Simulation summary

- reduced-density amorphous SiO2, reaction Si-O + HCl → Si-Cl + H-O of one molecule with one Si-O bond, at a typical Si–O–Si linkage of 123°, breaking bond 1.62 Å, target Si bonded to 4 O, leaving O to 2 Si: r²SCAN on r²SCAN+rVV10 geometries (remark: barely checked against measurements; the glass is a bond-switching model; probably about 0.2 eV too low, to judge by coupled cluster on molecules) E(TS) − E(free molecule) − E(empty glass) 2.06 eV, energy barrier relative to the most stable pre-reaction complex at the bond 2.22 eV
- amorphous indium gallium oxide with an atomic In:Ga ratio of 3:1, In atom (bonded to 6 O at 2.02 to 2.38 Å), pristine structure from quench run 8: LAK on r²SCAN geometries (remark: such values missed their lab check, which had only other elements; a learned potential made the glass) C_Q(¹¹⁵In) -324 MHz
- (110) surface of germanium with every outermost atom terminated by a single hydrogen atom, etch step (*Ge)(*GeH)Ge(OH)2 + H2O(g) + H2O(g) → (*GeH)Ge(OH)3 + *GeH + H2O(g) (H2O breaking the Ge-Ge back bond, with a second H2O as the proton's relay; once the site has reacted with 1 H2O), in-plane cell area of 1.36 nm²: r²SCAN+rVV10 (remark: its k-points omit Γ, so the gap may be too wide) calculated pre-reaction bandgap of the thin slab with surface states 2.03 eV, calculated electronic gap of the thin product slab (surface states included, no gas-phase products present) 2.12 eV
- bare HfO2(-111) slab of the monoclinic polymorph, reaction Ta(NMe2)5 → Ta(NMe2)4* + NMe2* (dissociative adsorption), surface supercell of 1.31 nm²: r²SCAN+rVV10 (remark: this method missed its lab check on barriers; a higher saddle may lie on the way; a lower path may exist) Ea from the adsorbed state 1.46 eV, ETS − E(separated reactants) -0.84 eV, reverse barrier 1.33 eV, Ea,overall (largest energy increase from any state to a later one) 1.46 eV
- Si(100)-(2×1), with one H on each dimer atom, band of the C-C stretch of CH3 bonded to C (mixed with the N-C stretch of CH2 bonded to C and N; the 3rd highest in wavenumber of 3 such; 2 modes per cell) at the reacting site after the step Si-H* + Hf(NEtMe)4 → Si-Hf(NEtMe)3* + HNEtMe, 1.2 nm² cell: PBEsol (remark: not checked against measurements; the product may have lower forms) integrated IR absorption intensity per cell, polarised along the surface normal 3.7 km/mol
- hydroxyl-covered (0001) face of alpha-Al2O3 bearing 15.3 bridged OH groups per square nanometre, N atom (in a molecule with no bond to the surface; bonded to 2 C and Si; accepting an H bond from O; one of 2 alike) of intact adsorbed SiMe2(NMe2)2, adsorbate coverage of 0.73 per nm²: r²SCAN ΔSCF on r²SCAN+rVV10 geometries (remark: not checked against measurements) nitrogen 1s core-level shift (CLS) vs. the N atom with 2 C and one Si as nearest neighbours in the free SiMe2(NMe2)2 molecule -0.44 eV, N 1s BE shift (initial-state only, vs. N bound to 2 C and Si in (Me2N)2SiMe2 gas) 0.42 eV, final-state contribution to the N 1s binding-energy shift relative to N bonded to 2 C and Si in gas-phase SiMe2(NMe2)2 -0.86 eV
- zinc blende indium phosphide (F-43m), Rh incorporated on the In sublattice (Rh(In)), ground-state structure at each charge state q: HSE06 isotropic elastic dipole in charge state -1 with the Fermi level at the VBM (positive for lattice expansion) -6.0 eV
- amorphous indium zinc oxide with an atomic In:Zn ratio of 1:2, O atom (bonded to 4 Zn; 3.49 Å from the defect) at an O vacancy holding one H (charge +1; as H on metal; the missing O was bonded to 1 In and 3 Zn; nearest metals Zn at 1.9 Å, Zn at 1.9 Å, In at 2.4 Å, Zn at 2.8 Å and In at 3.0 Å): LAK on r²SCAN geometries (remark: such values missed their lab check; a learned potential made the glass; includes a lasting rearrangement of the glass) ¹⁷O quadrupole coupling C_Q (eQV_zz/h) -1.49 MHz